Formula & System & Method & Remark & Result \\
\hline
hydrolysis of Al(OH)2(H2O)–NHAl(OH)2(H2O) (a cluster mimicking AlN) at the Al–N bond promoted by NH3(aq) & hydrolysis reaction, 3 additional explicit waters, etchant concentration 1 mol/L & ωB97M-V/SMD//B3LYP-D4 & this method missed its lab check; the metal has fewer neighbors than in many solids, so may react far more easily than its film; the metal may hold too few waters; ωB97M-V's barriers on metals are below measured ones; forms with a further bridge, which can be much lower, were left out & activation free energy at 25 °C (largest rise from the reactants or any earlier minimum) 52.8 kJ mol⁻¹; log10 of the per-bond transition state theory rate in s⁻¹ at 25 °C in 1 M etchant 3.5 \\
Si-Ge bond breaking by HF(aq) in SiGe modeled as a Si(GeH3)2F-GeH3 cluster & associative attack at 1 molar etchant, with 3 more water molecules included explicitly & ωB97M-V/C-PCM//B3LYP-D4 & this method missed its lab check; ωB97M-V's barriers for Ge and SiGe are far above those from measured etch rates & activation free energy at 25 °C (largest rise from the reactants or any earlier minimum) 92.3 kJ mol⁻¹; log10 of the per-bond transition state theory rate in s⁻¹ at 25 °C in 1 M etchant -3.4 \\
hydrolytic cleavage of the Ge-Ge bond of Ge(GeH3)2(OH)-GeH3 in liquid water (cluster model for Ge) & competing direct path, no adduct formed, not the lowest path found, 3 extra explicit waters, pure water & PBE0-D3(BJ)/SMD//B3LYP-D4 & this method missed its lab check; the vibrations don't confirm a saddle; ωB97M-V's barriers for Ge and SiGe are far above those from measured etch rates & activation free energy at 25 °C (largest rise from the reactants or any earlier minimum) 143.8 kJ mol⁻¹ \\
aqueous-phase rupture of the Si–O linkage in Si(OH)F2-OSiH3, a cluster mimicking SiO2, by OH⁻ in the presence of N(CH3)4⁺ & associative mechanism, not the lowest pathway located, 3 additional explicit waters, preformed etchant complex at 1 mol/L & LC-ωPBE-D3(BJ)/SMD//B3LYP-D4 & this method missed its lab check & activation free energy at 25 °C (largest rise from the reactants or any earlier minimum) 60.7 kJ mol⁻¹ \\